Computed values

r2SCAN meta-GGA predicts that CuSc2O in R3m (-1.5% biaxial strain in the (0001) plane) has a DOS near E_F (about ±0.2 eV) of 0.684 states/eV per atom, an average Fermi velocity of 2.329 10⁵ m/s, an E_strain of 4.431 meV atom⁻¹ and a mean biaxial stress (tension positive) of -3.362 GPa.
r2SCAN meta-GGA gives Al2GaSb3 in No. 119 (under 1 GPa) (remark: without LO-TO splitting) an ω_max(Γ) of 346 1/cm.